DFT results

| Formula | Space group | System | Functional | Volume [Å³/atom] |
|---|---|---|---|---|
| Ga2NP | P-6m2 | - | optB88-vdW | 20.7 |
| tetragonal SrLaScO$_4$ | No. 107 | - | PBEsol | 14.3 |
| orthorhombic Na$_2$LiCrF$_7$ | No. 46 | - | PBE+U | 12.9 |
| CaBi3 | Pm-3m | - | PBEsol | 29.7 |
| hexagonal Zn$_3$HgTe$_4$ | No. 186 | - | PBEsol | 29.4 |
| monoclinic In$_4$P$_3$As | No. 8 | - | PET-OMAD-S (machine-learned potential) | 26.1 |
| LiBaTiBiO6 | F-43m | at 12 GPa | MACE-MPA-0 (machine-learned potential) | 12.8 |
| hexagonal MgCd$_2$Te$_3$ | No. 186 | - | PET-OMAD-S+D3(BJ) (machine-learned potential) | 32.7 |